amorphous In-Zn oxide (In:Zn = 5:1), O atom (bonded to 4 In at 2.09 to 2.18 Å), defect-free, quenched sample 3 | r²SCAN with semicore states (remark: such values missed their lab check; a learned potential made the glass) | ¹⁷O NMR quadrupolar coupling parameter C_Q 2.03 MHz
baddeleyite (O2Zr), N_O–Ca_Zr center, charge +2, spin 1/2, on the O site with 3 Zr at a mean 2.09 Å, about C1 symmetry, nucleus: N with 2 O at 1.33 to 1.37 Å, 2 Zr at 2.48 to 2.58 Å and 1 Ca at 2.94 Å, part of the defect and with the most spin | r²SCAN on HSE06 geometries (remark: in a test radical the isotropic part was over 25% off the all-electron value) | ¹⁴N Fermi contact hyperfine constant 57.0 MHz | ¹⁴N dipolar HFCC A_dip (A∥ = A_iso + 2A_dip) 40.1 MHz
aluminum arsenide AlAs (#216), Al knock-on, one simulation of a primary knock-on atom with 4 bonds to arsenic, 0 K cell of 144 atoms, launched with 24.8 eV roughly 3° off [100] and 53° from head-on toward a bonded neighbor, launch line passing 1.8 Å from the arsenic atom 4.3 Å ahead | r2SCAN (remark: not checked against measurements) | total formation energy of the relaxed residual defects 6.60 eV
H2O2* dissociation to 2 OH* on the Mo(110) surface covered with 3.6 PF3 per nm², slab area 1.12 × 10⁻¹⁴ cm² per cell | harmonic transition-state theory on RPBE//rev-vdW-DF2 (remark: a lower path, on which other bonds change too, may exist; no saddle, as the path falls straight to the products; may be too fast, as any rise to the separated fragments isn't counted; a reactant or product has no intact minimum) | log10 of the reverse rate constant in s⁻¹ at 300 °C, per site at unit coverages -33.0
hexagonal La2O3(0001) hydroxylated to 10.0 OH groups per nm², band of the Mo-O stretch of O bonded to Mo (one mode per cell) at the reacting site after the step O-H* + MoO2Cl2 → O-MoO2Cl* + HCl, computational cell 1.2 nm² in area | PBEsol (remark: not checked against measurements; one of several forms of this termination; the product may have lower forms; rough, from few k-points) | in-plane IR intensity per cell (x + y) 68 km/mol
gallium nitride GaN, Mn_Ga–Mg_Ga center, charge +1, spin 1, about Cs symmetry, nucleus: Ga with 4 N at 1.93 to 2.05 Å, 3.19 Å from the atom with the most spin | HSE06 (remark: the isotropic part lacks core polarization) | principal value of A(⁶⁹Ga) closest to zero 23.8 MHz | ⁶⁹Ga A-tensor eigenvalue of intermediate magnitude 23.9 MHz | gallium-69 hyperfine parameter along the principal axis of strongest coupling 28.6 MHz
MoO2Cl2 adsorbed on AlN(10-10), with one F on each top Al and one H on each top N, coverage 1.08 per nm², intact | HSE06-D3//r²SCAN+rVV10 (remark: not checked against measurements) | binding energy to the surface (negative if bound) -0.99 eV
the aqueous cleavage of the Si-N bond of Si(OH)3-NHSiH3 (a cluster model of silicon nitride) by HF2⁻, 6 further explicit waters, etchant at 1 mol/L, associative path | LC-ωPBE-D3(BJ)/SMD//B3LYP-D4 (remark: this method missed its lab check) | free energy of the pre-reaction complex with respect to the isolated reactants at 25 °C 14.7 kJ mol⁻¹ | ΔG_TS1 relative to the sum of the isolated reactants (Si–F bond making, T = 25 °C) 54.7 kJ mol⁻¹ | relative Gibbs energy of the intermediate adduct (25 °C, separated reactants taken as zero) 2.1 kJ mol⁻¹ | ΔG of TS2 vs. separated reactants (Si–N cleavage, 25 °C) 9.0 kJ mol⁻¹ | Gibbs free energy of the product complex relative to the separated reactants at 25 °C -20.8 kJ mol⁻¹
the aqueous oxidation of the Ge-Ge bond of GeH(GeH3)(OH)-GeH3 (a cluster model of germanium) by H2O2 with F⁻, 3 further explicit waters, etchant at 1 mol/L, its parts already together, one-step oxidation | PBE0-D3(BJ)/SMD//B3LYP-D4 (remark: this method missed its lab check) | free energy of the pre-reaction complex with respect to the isolated reactants at 25 °C 14.8 kJ mol⁻¹ | Gibbs energy of the transition state relative to the separated reactants (2 Ge-O bonds form, Ge-Ge breaks, O-O breaks and 3 H transfers, 25 °C) 131.3 kJ mol⁻¹ | Gibbs free energy of the product complex relative to the separated reactants at 25 °C -336.5 kJ mol⁻¹
gallium phosphide GaP, Pt_Ga defect, defect charge +1, total spin 1, approximate point group Cs | PBEsol on HSE06 geometries (remark: the ground state is unsure) | sum of Ga atomic spin populations 0.32 electrons | sum of P atomic spin populations 1.18 electrons | sum of Pt atomic spin populations 0.50 electrons
Ga vacancy-H complex in the near-interface region of Al2SiO5 on (0001) GaN, depth 3.5 Å in the GaN, Ga-polar (0001) face against Al2SiO5, interface 1 | HISS (remark: one site in one model; includes a wider rearrangement of the stack; a broken-symmetry spin state; not checked against measurements) | binding energy of H relative to a free H atom (positive if bound), charge state +1 before and after binding 3.60 eV
bare anatase TiO2(101), surface Ti atom (bonded to 5 O, and to N of the adsorbate; 0.6 Å below the adsorbate-free surface's top heavy atom; one of 3 alike) beside the adsorbed product of the step Ta(NMe2)5 → Ta(NMe2)4* + NMe2*, coverage 0.86 per nm² | r²SCAN+rVV10 (remark: the product may have lower forms) | minimum bond distance r_min(Ti–O) 1.86 angstrom | distance from Ti to its farthest bonded O neighbor 1.97 angstrom | surface–adsorbate Ti–N bond length 2.45 angstrom